{"compound": "NaMgSbTe3", "space_group": "No. 11", "method": "r2SCAN+rVV10", "magnitude of the Mg quadrupole coupling constant [MHz]": 1.97, "highest Mg NQR frequency [MHz]": 0.542, "Vzz at the Sb nucleus [×10²¹ V/m²]": -8.44, "asymmetry parameter of the electric field gradient at Sb": 0.08, "magnitude of the Sb quadrupole coupling constant [MHz]": 111, "highest Sb NQR frequency [MHz]": 33.2}
{"compound": "Li2AgP4O12", "space_group": "No. 2", "method": "DFT (r2SCAN)", "formation energy relative to the convex hull [meV atom⁻¹]": 0.0, "atomisation energy per atom [eV/atom]": 4.97, "density ρ [g cm⁻³]": 3.08}
{"compound": "Bi2MgInO6", "space_group": "No. 146", "method": "DFT (r2SCAN)", "average Bader volume per Bi atom [Å³]": 17.4, "average Bader volume per Mg atom [Å³]": 4.8, "average Bader volume per In atom [Å³]": 11.9, "average Bader volume per O atom [Å³]": 13.9}
{"compound": "Ti4PtIn", "space_group": "C2/m", "method": "DFT (r2SCAN)", "magnetic moment [μB/atom]": 0.00}